compound  system  functional  n(gauche) for the tail bonds [per cell]  average number of bonds formed with the substrate [per molecule]  avg. bond length, adsorbate O to substrate Cu [Å]
clean Cu(111)  ordered monolayer of the carboxylic acid C5H10O2 (R-COOH → RCOO* + ½ H2, R = butyl), areal density 5.21 nm⁻², 2-molecule supercell  rev-vdW-DF2  0  2  2.00